compound, case, theory, remark, "negative of the energy of occupied level 22 relative to vacuum, counted from the highest, degenerate levels grouped [eV]", "negative of the energy of occupied level 23 relative to vacuum, counted from the highest, degenerate levels grouped [eV]", "negative of the energy of occupied level 24 relative to vacuum, counted from the highest, degenerate levels grouped [eV]", "negative of the energy of occupied level 25 relative to vacuum, counted from the highest, degenerate levels grouped [eV]", "negative of the energy of occupied level 26 relative to vacuum, counted from the highest, degenerate levels grouped [eV]"
gaseous Si(OMe)3(OPh), name: trimethoxy(phenoxy)silane, G0W0@ωB97X-D3(BJ)//ωB97X-D3(BJ), not checked against measurements, 22.7, 23.4, 26.2, 31.2, 32.3